First-principles data

Formula	Symmetry	Case	Theory	Remark	Result	measured
NiSb<sub>2</sub>	Pnnm, orthorhombic	(010) slab, slab thickness = 6.4 Å	GGA-PBEsol	doubtful: it includes the strain energy of another functional's geometry	surface energy per unit area 1.01 J/m2	-
HfO<sub>2</sub>	-	(001) film, about 8 Å thick, with germanium in place of the outermost hafnium	GGA-PBEsol	-	computed smallest direct gap 2.574 eV	-
TaNb2Se6	C2/m	sheet, 1 layer	PBE+D3(BJ)	-	average distance from each atom to its closest neighbor 2.577 Å; vertical distance between the top and bottom atoms 3.504 Å; lattice parameter along the a axis 3.440 Å; cell length b 17.91 Å	-
GeSb<sub>2</sub>STe<sub>3</sub>	R3m, rhombohedral	sheet, 1-layer	HSE06	-	computed band gap 0.47 eV	-
PdNiSi	P-62m, hexagonal	(10-10) slab, slab thickness = 16.0 Å	CHGNet 0.3.0 (machine-learned potential)	-	surface energy per unit area 1.01 J/m2	-
Ta3CN2	P-6m2	Sb substituting for Ta (next to 6 N), 1 in 12	GGA-PBE	doubtful	energy of substitution 5.67 eV	-
SSb6Sc2SeTe10	-	2D slab	HSE06	doubtful: it includes the strain energy of another functional's geometry	mixing energy relative to isostructural ScSb<sub>3</sub>SeTe<sub>5</sub> and ScSb<sub>3</sub>STe<sub>5</sub> sheets -0.435 meV atom⁻¹	-
Ga<sub>2</sub>In<sub>2</sub>As<sub>3</sub>Sb	Pmm2, orthorhombic	-	PET-OMAD-S (machine-learned potential)	-	V/N 26.8 Å³/atom	-
Ge4Si3C	P3m1	(11-20) surface, 5.7 Å film	PW91	-	computed band gap 0.00 eV	-
Ga<sub>2</sub>TeSe	P3m1, trigonal	sheet, thickness of 2 layers	PBE+D3(BJ)	doubtful	E<sub>vac</sub> − E<sub>CBM</sub> 4.50 eV	-
TiNbO4	I-4m2	(100) surface, 7.8 Å film	GGA-PBEsol	-	surface energy per unit area 0.67 J/m2	-
PdPtTe<sub>2</sub>	R3m, rhombohedral	(11-20) slab, slab thickness = 4.0 Å	GGA-PBE	-	computed smallest direct gap 0.376 eV	-
Na<sub>3</sub>Sc<sub>3</sub>Ag<sub>6</sub>As<sub>4</sub>P<sub>2</sub>	P321, trigonal	V<sub>P</sub>[0] center, supercell size: 36 atoms, reference: pure elements	GGA-PBE	-	ΔE<sub>f</sub> 2.61 eV	-
MoSeTe	P6<sub>3</sub>mc, hexagonal	sheet, 1-layer	PET-OMAD-S+D3(BJ) (machine-learned potential)	-	energy of cleavage 1.01 J/m2	-
SiH	P-3m1, trigonal	sheet, 1-layer	r2SCAN+rVV10	-	ΔE<sub>f</sub> 0.08 eV atom⁻¹	-
Mg<sub>2</sub>Zn<sub>3</sub>Te<sub>5</sub>	R3m, rhombohedral	(010) slab, slab thickness = 8.7 Å	PET-OMat-S (machine-learned potential)	-	surface energy per unit area 0.23 J/m2	-
Zn<sub>2</sub>SeTe	P-4m2, tetragonal	Bi<sub>Te</sub> center, 1 of 8 replaced	PET-MAD-S 1.6 (machine-learned potential)	-	energy of substitution 2.04 eV	-
ZrO<sub>2</sub>	Ccce, orthorhombic	at a (110) biaxial strain of -3.6%	PBE0@PBE	-	computed widest DOS gap near the Fermi level E<sub>F</sub> 6.579 eV; computed energy separation between the highest filled and lowest empty states 6.579 eV	unstrained ZrO2 (phase not stated): band gap 5.8 eV
Fe5Ni2	C2/m	-	EAM (force field)	without LO-TO splitting	top zone-centre optical mode 275 cm⁻¹	-
MnFe	-	(101) film, approximately 8 Å thick, {111} in cubic notation	GGA-PBEsol	doubtful	work function φ 5.09 eV	-
SiGe	Cm, monoclinic	V<sub>Ge</sub>[0] center (site 5 of 6), simulation box of 36 atoms	mBJ	doubtful	net magnetic moment of the simulation cell (spin only) 0.223 Bohr magnetons; highest spin magnetic moment among all atomic sites 0.166 Bohr magnetons	-
SnGe	I-4m2	-	GFN1-xTB (tight binding)	-	V/N 20.0 Å³/atom	-
PbZrS<sub>3</sub>	Pnma, orthorhombic	(010) slab, slab thickness = 5.6 Å	LDA	-	computed band gap 1.44 eV	-
BPS3O	P1	-	GGA-PBEsol	-	transverse sound velocity v<sub>t</sub> of the polycrystalline aggregate 3.738 km/s; θ<sub>D</sub> from elastic constants 479.1 K	-
CuPt-ordered In<sub>2</sub>AsSb	R3m, rhombohedral	Se<sub>Sb</sub> center, 1 of 7 replaced	r²SCAN	-	energy of substitution -0.42 eV	-
NiPdGeSi	Pm, monoclinic	-	r²SCAN	doubtful: it includes the strain energy of another functional's geometry	ΔH<sub>mix</sub> relative to Ni<sub>2</sub>GeSi (Pmc21) and Pd<sub>2</sub>GeSi (Pmc21) 47.56 meV atom⁻¹	-
NbSSe	P6<sub>3</sub>mc, hexagonal	-	PBE+D3(BJ)	-	lattice parameter along the a axis 3.364 Å; c-axis lattice parameter 12.31 Å; mass per unit volume 5.613 g cm⁻³; average distance from each atom to its closest neighbor 2.508 Å; average interlayer distance d 6.157 Å	-
Sn<sub>4</sub>S<sub>5</sub>Se<sub>3</sub>	R3m, rhombohedral	Se<sub>S</sub>[0] center (site 3 of 3), supercell size: 24 atoms, reference: pure elements	PET-OMat-S (machine-learned potential)	-	ΔE<sub>f</sub> 0.04 eV	-
Cs<sub>2</sub>TaCl<sub>6</sub>	Fm-3m, cubic	(111) slab, slab thickness = 6.1 Å	PET-OMat-S (machine-learned potential)	-	surface energy per unit area 0.05 J/m2	-
BN	P-6m2, hexagonal	sheet, 1-layer	rev-vdW-DF2	-	valence band maximum below the vacuum level 5.98 eV	-
Si<sub>3</sub>CGe<sub>2</sub>	I-4m2, tetragonal	-	LDA	-	lattice parameter along the a axis 3.592 Å; c-axis lattice parameter 15.54 Å	-
α-Ga<sub>2</sub>O<sub>3</sub>	R-3c, rhombohedral	(0001) slab, slab thickness = 13.5 Å	rev-vdW-DF2	-	E<sub>vac</sub> − E<sub>CBM</sub> 4.35 eV	Ga2O3 (β): electron affinity 4 eV (bulk)